{"formula": "C7H8Te", "sg": "P21, #4", "xc": "r2SCAN+D3(BJ)", "direction-averaged hole mass m_h (harmonic mean) [m_e]": 2.424}
{"formula": "ZnTe", "sg": "P6422, #181", "case": "under biaxial strain of -3.6% in the (11-20) plane", "experimental value": "unstrained ZnTe (F-43m): hole mass = 0.6 m_e (300 K)", "xc": "HLE17", "direction-averaged hole mass m_h (harmonic mean) [m_e]": 0.181}
{"formula": "KTaO3", "sg": "Pm-3m", "case": "+2% biaxial strain in the (110) plane", "xc": "HSE", "remark": "doubtful", "direction-averaged hole mass m_h (harmonic mean) [m_e]": 1.426}
{"formula": "ordered ZnS0.5Se0.5", "sg": "P3m1, #156", "xc": "GGA-PBEsol", "direction-averaged hole mass m_h (harmonic mean) [m_e]": 0.318, "G_VRH [GPa]": 30.61, "E_Hill [GPa]": 80.25, "elastic stiffness coefficient c11 [GPa]": 113.6, "elastic stiffness coefficient c12 [GPa]": 53.32}
{"formula": "Ga2Al3N5", "sg": "Imm2", "case": "+6.75% shear strain between [001] and [100]", "xc": "mBJ", "direction-averaged hole mass m_h (harmonic mean) [m_e]": 0.713}
{"formula": "Sr2PbS3", "sg": "Immm, #71", "xc": "GLLB-SC", "direction-averaged hole mass m_h (harmonic mean) [m_e]": 0.516}
{"formula": "3R-AgGaO2", "xc": "WC", "remark": "doubtful", "direction-averaged hole mass m_h (harmonic mean) [m_e]": 0.656}
{"formula": "Mg3HgZn2S6", "sg": "Cm, #8", "xc": "GGA-PBEsol", "direction-averaged hole mass m_h (harmonic mean) [m_e]": 0.584}
{"formula": "Ga2Al3AsSb4", "sg": "Cm, #8", "case": "[010] axis strained uniaxially by +2%", "xc": "mBJ", "direction-averaged hole mass m_h (harmonic mean) [m_e]": 0.188}
{"formula": "Cs2N3Br", "sg": "P4/mbm", "xc": "PBEsol+D3(BJ)", "remark": "doubtful", "direction-averaged hole mass m_h (harmonic mean) [m_e]": 2.748}
{"formula": "Rb3KZn2Pb2", "sg": "Pm", "case": "-2.25% biaxial strain in the (001) plane, other dimensions held", "xc": "GGA-PBEsol", "direction-averaged hole mass m_h (harmonic mean) [m_e]": 1.043, "energy relative to the unstrained structure [meV atom⁻¹]": 3.881, "mean in-plane stress (negative in compression) [GPa]": -0.695}
{"formula": "YGe2TaO8", "sg": "I-4m2, #119", "case": "[001] axis strained uniaxially by +1.5%", "xc": "LAK", "direction-averaged hole mass m_h (harmonic mean) [m_e]": 3.206, "energy relative to the unstrained structure [meV atom⁻¹]": 2.721, "σ (uniaxial, tension positive) [GPa]": 5.465}
{"formula": "C13H10N4S5", "sg": "C2, #5", "xc": "r2SCAN+D3(BJ)-ATM", "direction-averaged hole mass m_h (harmonic mean) [m_e]": 3.782}
{"formula": "C12H16NiO2Se8", "sg": "P-1, #2", "xc": "rVV10", "remark": "doubtful: the gap is so narrow that the bands may be inverted", "direction-averaged hole mass m_h (harmonic mean) [m_e]": 2.030}
{"formula": "Ba2NbIrO6", "sg": "Fm-3m, #225", "xc": "GGA-PBEsol", "remark": "doubtful", "direction-averaged hole mass m_h (harmonic mean) [m_e]": 1.658}
{"formula": "Mg3TeSe2", "sg": "Immm, #71", "xc": "GLLB-SC", "direction-averaged hole mass m_h (harmonic mean) [m_e]": 0.518}
{"formula": "ordered Cs0.5Li0.5O", "sg": "C2/c, #15", "xc": "LDA", "direction-averaged hole mass m_h (harmonic mean) [m_e]": 2.388}
{"formula": "H2Ca2O3", "sg": "P-3m1, #164", "case": "[11-20] axis strained uniaxially by -0.8%", "xc": "rev-vdW-DF2", "remark": "doubtful", "direction-averaged hole mass m_h (harmonic mean) [m_e]": 1.521}
{"formula": "Sn3GeSi2", "sg": "C2221, #20", "xc": "r²SCAN", "direction-averaged hole mass m_h (harmonic mean) [m_e]": 0.070, "energy relative to the I-4m2 ordering [meV atom⁻¹]": -0.551}
{"formula": "Ag3ClI2", "sg": "Imm2, #44", "xc": "r²SCAN", "direction-averaged hole mass m_h (harmonic mean) [m_e]": 0.598, "G_VRH [GPa]": 3.81, "E_Hill [GPa]": 10.95, "ν_VRH": 0.439, "polycrystalline P-wave velocity [km/s]": 2.579}
{"formula": "half-Heusler TiNiGe", "sg": "F-43m, #216", "case": "[111] axis strained uniaxially by +1.6%", "xc": "SCAN", "direction-averaged hole mass m_h (harmonic mean) [m_e]": 0.801, "energy relative to the unstrained structure [meV atom⁻¹]": 2.836, "σ (uniaxial, tension positive) [GPa]": 4.104}
{"formula": "CaB2S4", "sg": "I4/m, #87", "xc": "MS2", "direction-averaged hole mass m_h (harmonic mean) [m_e]": 1.078}
{"formula": "Mo2O2ICl7", "sg": "P1, #1", "case": "under biaxial strain of +1.5% in the (100) plane", "xc": "rev-vdW-DF2", "remark": "doubtful", "direction-averaged hole mass m_h (harmonic mean) [m_e]": 2.691}
{"formula": "Li3AuTe2", "sg": "I4132", "xc": "r²SCAN", "remark": "doubtful", "direction-averaged hole mass m_h (harmonic mean) [m_e]": 0.930}